| compound | symmetry | theory | net spin moment [μB/atom] |
|---|---|---|---|
| Mg4Co6PdAs6 | Im-3m | r2SCAN+rVV10 | 0.05 |